compound & case & functional & remark & result \\
\hline
Ti(NH$_{3}$)Br$_{3}$ adsorbed on the N/Ti-terminated TiN(100) surface & - & rev-vdW-DF2 & - & shortest bond from adsorbate Ti to surface N 1.94 Å; shortest bond from adsorbate Ti to surface Ti 3.01 Å; shortest bond from adsorbate Br to surface Ti 2.68 Å; shortest bond from adsorbate N to surface Ti 2.62 Å; Ti-Br bond length within the adsorbate 2.54 Å; Ti-N bond length within the adsorbate 2.33 Å \\
monoclinic (P21/c) ZrO2 with Gd on 3.12% of the cation sites, Ga on 3.12% of the cation sites and compensating vacancies on 1.56% of the O sites & stress-free, one quasi-random Zr30GdGaO63 cell & LDA & not checked against measurements & mean optical permittivity 5.22 \\
amorphous InGaZnO$_{4}$ cooled from the melt at 270 K/ps & O atom (bonded to 1 In and 2 Ga; 3.17 Å from the defect) at an O vacancy holding one H (charge -1; as H on metal; the missing O was bonded to 2 In and 1 Ga; nearest metals In at 1.8 Å, Ga at 2.1 Å, In at 2.4 Å, In at 3.5 Å and Ga at 3.5 Å) & r²SCAN & such values missed their lab check; a learned potential made the glass; it may ionize in a larger cell; metals trap two of the electrons, and in HSE06 such forms are almost never as stable as charge +1 & quadrupole coupling C_Q of ¹⁷O 5.13 MHz; field-gradient asymmetry η 0.65 \\
gas-phase reaction HfI(NMe2)3 → Hf(NMe2)3 + I & - & a collision-limit estimate on r²SCAN-D4//PBE0-D3(BJ) & not checked against measurements & log10 of an upper bound on the high-pressure rate constant in s⁻¹ (200 °C) -26.7; log10 of an upper bound on the high-pressure rate constant in s⁻¹ (300 °C) -19.1; log10 of an upper bound on the high-pressure rate constant in s⁻¹ (400 °C) -13.7 \\
unsupported (100) nanosheet comprising 8 cationic layers of t-Hf$_{0.5}$Zr$_{0.5}$O$_{2}$ (P42/nmc) & indexed on a 3.6 × 3.6 × 5.2 Å cell, Hf and Zr in alternate planes, with 3 × (O replaced by 2 F) on each face per 37 Å² cell & r²SCAN+rVV10 & not checked against measurements; it may have no barrier to the lower form; only metastable & spacing between cation layers 1 and 2 (counted from the face with the higher vacuum level) 1.971 Å; spacing between cation layers 2 and 3 (counted from the face with the higher vacuum level) 1.751 Å; spacing between cation layers 3 and 4 (counted from the face with the higher vacuum level) 1.811 Å; spacing between cation layers 4 and 5 (counted from the face with the higher vacuum level) 1.822 Å; spacing between cation layers 5 and 6 (counted from the face with the higher vacuum level) 1.705 Å; spacing between cation layers 6 and 7 (counted from the face with the higher vacuum level) 1.983 Å \\
F_O in amorphous In-Ga-Zn-O (In:Ga:Zn = 1:3:2) & at an O site originally bonded to Ga at 1.82 Å, Zn at 1.99 Å, Zn at 2.00 Å, Zn at 2.02 Å, Fermi level at the conduction band minimum, against ½F2 and ½O2 & HSE & a learned potential made the glass; not checked against measurements; one site in one model & formation energy (charge +1) -0.59 eV; formation energy (charge -1) 0.20 eV \\
bare Mo(110) surface & reaction Mo(NtBu)2(NMe2)2 → Mo(NtBu)2(NMe2)* + NMe2* (Mo(NtBu)2(NMe2)2 = bis(tert-butylimido)bis(dimethylamido)molybdenum) at a full inhibitor layer of trimethoxy(propyl)silane (bound by Si(nPr)(OMe)3 → SiC5H13O2* + CH2O* + ½ H2; 2.0 per nm²), less one molecule per cell,, 1.54 nm² cell, gas at 10 Pa & transition-state theory on optB88-vdW//r²SCAN+rVV10 & not checked against measurements; from a constrained structure, not a true saddle; the inhibitors move aside, over an unknown barrier; the top may be a constrained point on the way into the layer; with estimated vibrations & log10 of the net rate per site in s⁻¹, ignoring competing reactions (150 °C) -19.0; log10 of the net rate per site in s⁻¹, ignoring competing reactions (250 °C) -16.2; log10 of the net rate per site in s⁻¹, ignoring competing reactions (350 °C) -14.5 \\
intermediate complex in the ligand exchange ZrF$_{4}$ + BH$_{3}$ → ZrHF$_{3}$ + BH$_{2}$F in the gas phase & singlet, with both the old and the new bonds & ωB97M-V//ωB97X-D3(BJ) & not checked against measurements & enthalpy at 298 K relative to the separated reactants -63.2 kJ/mol \\
SiMe3(NHSiMe3) adsorbed on bare Rh(111) & coverage 1.01 per nm², intact & r²SCAN+rVV10 & at best metastable, as a reacted form is lower in r2SCAN+rVV10 & net Bader charge on the adsorbate 0.04 e; work function change on adsorption -0.91 eV \\
gaseous Pt(MeCp)Me & name: methyl(methylcyclopentadienyl)platinum & ωB97X-D3(BJ) & a ground state's spin is unsure & shortest Pt-C distance (center to ligand) 2.018 Å; longest Pt-C distance (center to ligand) 2.800 Å; C-Pt-MeCp angle 141 degrees \\
gas-phase ion-pair formation e⁻ + SiMe3(SH) → SiMe2(SH)⁺ + CH3⁻ + e⁻ & - & PBE0-D3(BJ)//ωB97X-D3(BJ) & not checked against measurements & thermochemical threshold energy at 0 K 10.12 eV \\
the gas-phase reaction Pt(CO)3(NH3) → Pt(CO)2(NH3) + CO & - & a collision-limit estimate on ωB97M(2)//PBE0-D3(BJ) & not checked against measurements & log10 of an upper bound on the high-pressure rate constant in s⁻¹ (200 °C) 11.1; log10 of an upper bound on the high-pressure rate constant in s⁻¹ (300 °C) 12.3 \\